Computed values

Compound & Symmetry & System & Functional & Result & experiment \\
\hline
Al5Sb3Te3 & Pmm2, orthorhombic & - & r2SCAN & D_calc 4.29 g/cm3; formation energy with respect to competing phases 11 meV per atom; atomization energy per atom 3.34 eV/atom & - \\
Au3CaIn2 & Pnma, orthorhombic & no spin & r2SCAN & D_calc 10.18 g/cm3; atomization energy per atom 3.33 eV/atom; density of states at the Fermi energy 0.351 per eV per atom & - \\
CuKSe & P63/mmc, hexagonal & - & r2SCAN+rVV10 & D_calc 4.27 g/cm3; formation energy with respect to competing phases 11 meV per atom; atomization energy per atom 3.39 eV/atom & - \\
HfIn2O5 & Pnma, orthorhombic & - & r2SCAN & D_calc 7.91 g/cm3; formation energy with respect to competing phases 109 meV per atom; atomization energy per atom 5.64 eV/atom & - \\
Ac3Rh2 & R-3c, rhombohedral & - & r2SCAN & D_calc 8.94 g/cm3; formation energy with respect to competing phases 7 meV per atom; atomization energy per atom 4.94 eV/atom; density of states at the Fermi energy 0.49 per eV per atom & - \\
InP & - & - & r2SCAN & D_calc 4.70 g/cm3; formation energy with respect to competing phases -280 meV per atom; atomization energy per atom 3.27 eV/atom & density 4.791 g/cm³ (zinc-blende, 300 K, X-ray density from lattice constant), cohesive energy 155 kcal/mol, or 3.36 eV per atom (four-coordinate structure) \\
CaFe3O12Ti4 & Im-3, cubic & - & r2SCAN+U & D_calc 4.69 g/cm3; formation energy with respect to competing phases 29 meV per atom & - \\
GeRb2Te4Zn & I-42m, tetragonal & - & r2SCAN+rVV10 & D_calc 5.09 g/cm3; formation energy with respect to competing phases -8 meV per atom; atomization energy per atom 2.90 eV/atom & - \\
Ag3Li3Sn2 & R3m, rhombohedral & - & r2SCAN & D_calc 6.79 g/cm3; formation energy with respect to competing phases 28 meV per atom; atomization energy per atom 2.74 eV/atom; density of states at the Fermi energy 0.25 per eV per atom & - \\
Br3Sm & Cmcm, orthorhombic & - & r2SCAN+rVV10 & D_calc 5.56 g/cm3; formation energy with respect to competing phases -235 meV per atom & density 5.4 g/cm³ (rhombic) \\
Mn2NiSe4 & Fd-3m, cubic & - & r2SCAN & D_calc 5.74 g/cm3; formation energy with respect to competing phases 15 meV per atom; atomization energy per atom 3.69 eV/atom; density of states at the Fermi energy 0.48 per eV per atom & - \\
Y5Pd2Cd & I4/mcm & - & r2SCAN & D_calc 6.14 g/cm3; formation energy with respect to competing phases 28 meV per atom; atomization energy per atom 4.29 eV/atom; density of states at the Fermi energy 0.99 per eV per atom & - \\